Simulation summary

[HSE06] 4H-SiC [P63mc], interstitial H, net spin 0 μB at charge +1 and 1 μB at charge 0 (remark: one charge is never the lowest (negative U); one vibration describes it poorly; from an extrapolated curve; such barriers missed their lab check, and real ones can be far lower): classical barrier to electron trapping by the defect in charge state +1, from configuration-coordinate curves = 0.17 eV, non-radiative electron-capture barrier by Marcus theory, starting from charge state +1 = 0.18 eV, Marcus hole-capture barrier, q = 0 = 0.02 eV
[r2SCAN + SOC + Boltzmann transport with a constant relaxation time] SrNi3Ge2 [P63/mmc], r2SCAN structure (remark: the same calculation in r2SCAN missed its lab check on Hall coefficients for a constant mean free path; so anisotropic that a polycrystal's value can lie far from the mean): weak-field ordinary Hall coefficient at 295 K with the magnetic field along the a axis = 2.84 ×10⁻¹⁰ m³/C, ordinary Hall resistivity per unit field ρ_H/B at 295 K for weak B along c (negative for electron-like conduction) = 1.21 ×10⁻¹⁰ m³/C, ordinary Hall effect (OHE) coefficient averaged over orientations at 295 K (weak field, negative for electrons) = 2.29 ×10⁻¹⁰ m³/C
[PBEsol + Boltzmann transport] orthorhombic Ni2Si (remark: the same calculation in r2SCAN missed its lab check): ρ_ph along the a axis at 295 K = 17.4 μΩ·cm, phonon-limited electrical resistivity along b at 295 K = 15.7 μΩ·cm, c-axis phonon-limited resistivity at 295 K = 19.1 μΩ·cm, orientationally averaged phonon-limited resistivity at 295 K = 17.3 μΩ·cm
[r2SCAN+rVV10//PBE0-D3(BJ)] gas-phase reaction (CH3)2NNH2 → CH3NCH2 + NH3 (remark: the same calculation in ωB97M-V missed its lab check on main-group barriers): transition-state enthalpy relative to reactants at 298 K, one step = 283.6 kJ/mol
[HSE06] wz-GaN:Be,Hf with 25% Be and 25% Hf as percentages of all cation sites, zero external stress, random alloy modelled by one Ga24Be12Hf12N48 SQS (remark: not checked against measurements): unit-cell parameter a = 3.236 Å, c-axis lattice parameter = 4.984 Å
[optB88-vdW//rev-vdW-DF2] the reaction HCN* → CN* + H* on Al-terminated θ-CuAl2(001) (remark: the same calculation in rev-vdW-DF2 missed its lab check; the surface itself rearranges): reaction barrier measured from the adsorbed reactant = 1.03 eV, transition-state energy referenced to the vapor-phase reactant = -0.82 eV
[HSE06-D3(BJ)//r2SCAN+rVV10] amorphous TiO2 with 4.1 OH per 100 Å² of surface, reaction O-[C6H11]* + Ru(EtCp)2 → O-Ru(EtCp)* + [C6H11]EtCp (Ru(EtCp)2 = bis(ethylcyclopentadienyl)ruthenium) at a full inhibitor layer of 3-hexyne (bound by hexyne + H* → C6H11*; 2.7 per nm²), 1.46 nm² surface unit cell (remark: not checked against measurements; one patch of a glass that a learned potential made; the separated products may be too high): reaction energy to the fully separated products, referenced to the separated reactants = 2.00 eV
[transition-state theory on r2SCAN-D4//PBE0-D3(BJ)] gas-phase reaction AlH2(tBu) → AlH + isobutane (remark: not checked against measurements): common logarithm of the unimolecular rate coefficient in the high-pressure limit (s⁻¹), 200 °C = -9.6, common logarithm of the unimolecular rate coefficient in the high-pressure limit (s⁻¹), 300 °C = -5.7, common logarithm of the unimolecular rate coefficient in the high-pressure limit (s⁻¹), 400 °C = -2.9